Calculated properties

Ru (space group P63/mmc), cleavage through a sheet of V on Ru sites in the (0001) plane, 3.95 V per nm² or 1 per 4 primitive cells of the plane, neutral cell, cut between atomic planes 2.13 Å apart
functional: r2SCAN+rVV10 on r2SCAN geometries
remark: not checked against measurements; r2SCAN probably overstates the clean faces' magnetism
change in the rigid work of separation per V atom (from the pure crystal's): 0.05 eV
peak traction (in rigid separation, estimated at r2SCAN's peak opening): 42.0 GPa
relative change in the peak traction (from the pure crystal's, estimated at r2SCAN's peak opening): 0.1 %